Computed values

According to hybrid DFT (HSE06), interstitial Sc in c-silicon (charge 0, spin 3/2, about Td symmetry, nucleus: Si with 4 Si at 2.32 to 2.35 Å, 4.82 Å from the atom with the most spin, mean of 4 alike) (remark: the ground state is unsure; sensitive to the k-mesh; the isotropic part lacks core polarization) has a ²⁹Si Fermi contact term of -6.75 MHz and an A$_{dip}$(²⁹Si) (A∥ = A$_{iso}$ + 2A_dip) of 0.21 MHz. At the hybrid DFT (HSE06) level, a Si–vacancy defect pair (Si$_\text{C}$–V$_\text{C}$) in 4H-silicon carbide (4H polytype, charge -1, spin 1/2, on the quasi-cubic site of C and the quasi-cubic site of C, about C1 symmetry, nucleus: Si with 4 C at 1.89 to 1.90 Å, 6.07 Å from the atom with the most spin) (remark: the isotropic part lacks core polarization) shows a ²⁹Si Fermi contact term of -23.2 MHz and an A$_{dip}$(²⁹Si) (A∥ = A$_{iso}$ + 2A_dip) of -2.95 MHz.